Computed values

Ba1 Fe1 P2 Rh1 [I-4m2] by GGA-PBEsol -> mean density of states in a window of roughly ±0.2 eV centred on EF 0.443 states/eV per atom
Mo1 Ti2 [C2/m] by LDA (VWN) -> mean density of states in a window of roughly ±0.2 eV centred on EF 1.448 states/eV per atom, average Fermi velocity 2.653 10⁵ m/s
Hf1 Zr2 [I4/mmm] by GGA-PBEsol -> mean density of states in a window of roughly ±0.2 eV centred on EF 1.437 states/eV per atom, average Fermi velocity 3.980 10⁵ m/s, direction-averaged ωp 6.216 eV, ωp (basal plane) 6.448 eV, ωp ∥ c 5.725 eV, direction-averaged resistivity scaling figure of merit (ρ0λ) 6.387 10⁻¹⁶ Ω m²
Mo2Si3C5 [R3m], -1% uniaxial strain along [0001] by GGA-PBEsol -> mean density of states in a window of roughly ±0.2 eV centred on EF 0.338 states/eV per atom, strain energy Es 1.456 meV per atom, σ_uniaxial (tensile > 0) -4.197 GPa
CaRh2GaSi [I4mm], at 15 GPa by OFR2 -> mean density of states in a window of roughly ±0.2 eV centred on EF 0.400 states/eV per atom
Nb1 Ni3 [Pmmn], +2% axial strain in the [010] direction by r²SCAN+rVV10 -> mean density of states in a window of roughly ±0.2 eV centred on EF 0.644 states/eV per atom, strain energy Es 4.336 meV per atom, σ_uniaxial (tensile > 0) 5.664 GPa
NbAl3 (niobium trialuminide) [P4/mmm] by GGA-PBEsol -> mean density of states in a window of roughly ±0.2 eV centred on EF 0.437 states/eV per atom, average Fermi velocity 5.861 10⁵ m/s
L12 CoPt3, +1.2% shear deformation between [110] and [001] by HSE -> mean density of states in a window of roughly ±0.2 eV centred on EF 0.496 states/eV per atom, spin polarisation near the Fermi level 1.12 %, max. atomic spin moment ms 2.481 μ_B, strain energy Es 0.758 meV per atom, shear stress σs 1.395 GPa; vs measured: unstrained CoPt3 (Cu3Au type, Pm-3m): ordered moment 1.64 μB (for Co, atomically ordered)
Ir2 Mo1 Ti1 Y1 [I-4m2] by MS-B86bl -> mean density of states in a window of roughly ±0.2 eV centred on EF 0.652 states/eV per atom
Ge7 Sn1 [I-42m] by DFT-LDA -> mean density of states in a window of roughly ±0.2 eV centred on EF 0.016 states/eV per atom
Cu3 Mo3 Ru2 [P-4m2] by WC -> mean density of states in a window of roughly ±0.2 eV centred on EF 0.841 states/eV per atom
Cu1 In3 Ni1 [P3m1] by TM -> mean density of states in a window of roughly ±0.2 eV centred on EF 0.207 states/eV per atom
Ge2 Hf1 Ru2 [I4/mmm] by r²SCAN -> mean density of states in a window of roughly ±0.2 eV centred on EF 0.312 states/eV per atom
Co1 V1 [Pm-3m] by MS-B86bl -> mean density of states in a window of roughly ±0.2 eV centred on EF 0.586 states/eV per atom, average Fermi velocity 3.038 10⁵ m/s, spin polarisation near the Fermi level 62.52 %, max. atomic spin moment ms 1.413 μ_B
Mg1 Sc1 Ti1 [P4/nmm] by r²SCAN+rVV10 -> mean density of states in a window of roughly ±0.2 eV centred on EF 1.118 states/eV per atom
anti-CdI2-type Ti2O [P-3m1], +2% uniaxial strain along [1-100] by HISS -> mean density of states in a window of roughly ±0.2 eV centred on EF 0.232 states/eV per atom, average Fermi velocity 5.385 10⁵ m/s, strain energy Es 4.774 meV per atom, σ_uniaxial (tensile > 0) 6.481 GPa
SrTl2Sb2 [R-3m] by GGA-PBEsol -> mean density of states in a window of roughly ±0.2 eV centred on EF 0.151 states/eV per atom
YScZnIn [F-43m] by MGGAC -> mean density of states in a window of roughly ±0.2 eV centred on EF 0.625 states/eV per atom, average Fermi velocity 3.597 10⁵ m/s
PdNi3Si4 [Amm2] by vdW-DF-cx -> mean density of states in a window of roughly ±0.2 eV centred on EF 0.277 states/eV per atom
Hf2 N4 Nb1 Ti1 [Pmm2] by mBEEF -> mean density of states in a window of roughly ±0.2 eV centred on EF 0.347 states/eV per atom
Cu1 Sn2 [I4/mcm] by r²SCAN -> mean density of states in a window of roughly ±0.2 eV centred on EF 0.384 states/eV per atom
Co4 Nb1 Ni1 [F-43m], in the unit cell of NbRhCo4 by r²SCAN -> mean density of states in a window of roughly ±0.2 eV centred on EF 1.118 states/eV per atom, spin polarisation near the Fermi level -58.39 %, max. atomic spin moment ms 1.836 μ_B
Re1 Ta2 W2 [I4mm] by HISS+SOC -> mean density of states in a window of roughly ±0.2 eV centred on EF 0.275 states/eV per atom
Ga1 Pt1 Rh2 [P4/mmm], in the unit cell of Rh2PtSn by r²SCAN+SOC -> mean density of states in a window of roughly ±0.2 eV centred on EF 0.872 states/eV per atom, average Fermi velocity 3.550 10⁵ m/s
Cd1 Hf1 Zn4 [P6/mmm] by r²SCAN -> mean density of states in a window of roughly ±0.2 eV centred on EF 0.275 states/eV per atom, direction-averaged ωp 5.749 eV, ωp (basal plane) 5.426 eV, ωp ∥ c 6.346 eV, direction-averaged resistivity scaling figure of merit (ρ0λ) 13.35 10⁻¹⁶ Ω m², in-plane ρλ product 14.43 10⁻¹⁶ Ω m²
GdCuMnGe2 [I-4m2] by PBEsol+SOC -> mean density of states in a window of roughly ±0.2 eV centred on EF 0.529 states/eV per atom, max. atomic spin moment ms 6.789 μ_B, maximum absolute local orbital moment 0.055 μ_B
Ir3 Nb1 Si4 [R3] by GGA-PBEsol -> mean density of states in a window of roughly ±0.2 eV centred on EF 0.457 states/eV per atom, G_VRH 56.65 GPa, isotropic Young's modulus in the Voigt–Reuss–Hill (VRH) scheme 149.8 GPa, elastic stiffness constant C11 217.5 GPa, elastic stiffness constant C12 60.07 GPa, elastic stiffness constant C13 122.3 GPa
Cd2 Sn2 Sr1 [I4/mmm] by GGA-PBEsol -> mean density of states in a window of roughly ±0.2 eV centred on EF 0.433 states/eV per atom, direction-averaged ωp 4.353 eV, ωp (basal plane) 4.120 eV, ωp ∥ c 4.785 eV, direction-averaged resistivity scaling figure of merit (ρ0λ) 18.11 10⁻¹⁶ Ω m², in-plane ρλ product 21.81 10⁻¹⁶ Ω m²
In1 Pd5 [P-6m2] by r²SCAN+SOC -> mean density of states in a window of roughly ±0.2 eV centred on EF 1.356 states/eV per atom
Pt2 Se3 Te1 [P3m1], at 1 GPa by r²SCAN+D3(BJ) -> mean density of states in a window of roughly ±0.2 eV centred on EF 0.267 states/eV per atom
Hf1 S3 Te1 Zr1 [P3m1], (0001) biaxial strain, ε = -0.75% by optB88-vdW -> mean density of states in a window of roughly ±0.2 eV centred on EF 0.224 states/eV per atom, strain energy Es 1.226 meV per atom, average in-plane stress (σxx + σyy)/2 (tensile > 0) -1.016 GPa
MoN [P63/mmc], at 1.5 GPa by vdW-DF-C09 -> mean density of states in a window of roughly ±0.2 eV centred on EF 0.387 states/eV per atom